* Ti(CH3CH(CH3)O)4(NH) adsorbed on N/Ti-terminated TiN(100): r2SCAN+rVV10//rev-vdW-DF2 (remark: the same calculation in rev-vdW-DF2 missed its lab check) formation energy (reference states: Ti(s), CH₄(g), H₂O(g), NH₃(g), H₂(g)) 0.31 eV
* interstitial H atom close to the interface of HfO₂/SiO₂ with Si₀.₇₅Ge₀.₂₅(001) pseudomorphically strained to Si, 0.4 Å into the Si0.75Ge0.25 from interface 4, the lower (001) face of Si0.75Ge0.25 against SiO2, bonded to 2 Si at charge +1, bonded to 1 Si at charge -1, Fermi level at the VBM of Si0.75Ge0.25, against H2 molecules: HISS (remark: one site in one model; not checked against measurements) ΔEf, charge state +1 0.43 eV, ΔEf, charge state 0 1.32 eV
* cyclic CH(Si)CHCHCHCH adsorbed on the Si-terminated (101̄1) surface of hexagonal MoSi₂: RPBE//rev-vdW-DF2 (remark: the same calculation in rev-vdW-DF2 missed its lab check) formation energy relative to SiH₄(g), CH₄(g) and H₂(g) 5.82 eV
* F interstitial in amorphous InGaZnO₄, fluoride site at q = -1, bond lengths F–Zn 1.96 Å and F–Ga 2.00 Å, EF at the CBM, referenced to ½F₂: HSE06 (relaxed in HSE06) (remark: a learned potential made the glass; not checked against measurements; one site in one model) ΔEf (charge -1) -3.34 eV
* BC on Si-terminated tetragonal WSi₂(112): r2SCAN+rVV10//rev-vdW-DF2 (remark: the same calculation in rev-vdW-DF2 missed its lab check) formation energy relative to BH₃(g), CH₄(g) and H₂(g) 0.95 eV
* CH₃C(C)C(CH₃)O/Ru(0001) adsorption system: rev-vdW-DF2 (remark: this method missed its lab check) formation energy relative to CH₄(g), H₂O(g) and H₂(g) 3.44 eV
* Mo(NH2)(HI)I3 adsorbed on Mo/N-terminated β-Mo2N(001): RPBE//rev-vdW-DF2 (remark: the same calculation in rev-vdW-DF2 missed its lab check; the program warned about an electronic state; some starts fell apart, so it may be short-lived) energy of formation from Mo(s), HI(g), NH₃(g) and H₂(g) -4.25 eV
* F at an interstitial site in amorphous In-Ga-Zn oxide (In:Ga:Zn = 2:2:1 at. ratio), average over sites, Fermi energy at the conduction band bottom, with respect to ½F₂: HSE06 (relaxed in HSE06) (remark: a learned potential made the glass; not checked against measurements) ΔEf (charge -1) -3.23 eV
* RhF₂(ads) on RhAl(110) with Al/Rh termination: rev-vdW-DF2 (remark: this method missed its lab check) formation energy (reference species: Rh(s), HF(g), H₂(g)) -0.24 eV
* substitutional fluorine impurity (F_O) in an amorphous oxide of In and Zn in the atomic ratio 1:3, O site whose first shell was Zn (1.96, 1.96, 1.99 Å) and In (2.18 Å), electron chemical potential at the CBM, atomic chemical potentials set by ½F₂ and ½O₂: HSE06 (remark: a learned potential made the glass; not checked against measurements; one site in one model; may include the glass's own relaxation) ΔEf (charge +1) -1.22 eV, ΔEf (charge -1) 1.91 eV
* atomic Si adsorbed on Mo(110) precovered with 12.5 C per nm², 1.12 nm² cell: RPBE//rev-vdW-DF2 (remark: the same calculation in rev-vdW-DF2 missed its lab check on clean surfaces; the surface itself rearranges; the layer rearranges into a lower form than its reference; the layer has a lower arrangement that the search missed; may include a further rebuilding of the surface) E_f (vs. SiH₄(g), H₂(g)) -1.51 eV, change in adsorption energy relative to the clean surface (positive = weaker binding) -0.62 eV
* O vacancy adjacent to the Si(001)/SiO₂ interface in model 3, in a-SiO₂ 2.7 Å from interface 1, at a site bound to 2 Si, Fermi energy at the Si valence-band edge, against the isolated O₂ molecule: HSE06 (remark: one site in one model; not converged with the cell's size; not checked against measurements) ΔEf, charge state +2 8.64 eV